DFT results

1. a 5-layer stack of BN in Ab Bc Ca Bc Cb stacking, sites lettered from the bottom, anions in capitals: rev-vdW-DF2 (remark: not checked against measurements; this method probably binds layers somewhat too strongly) interlayer binding energy per unit area per interface 21.28 meV Å⁻²
2. bilayer of GaSe-type In2SeTe (Se-In-In-Te from the bottom) on GaSe-type In2SeTe (Te-In-In-Se from the bottom) sliding from AbbA BaaB to AbbA CbbC stacking, site order: bottom to top, uppercase = anion: DFT (LDA) (remark: not checked against measurements; the LDA lacks long-range dispersion) interlayer binding energy (in AbbA CbbC stacking) 12.09 meV/Å²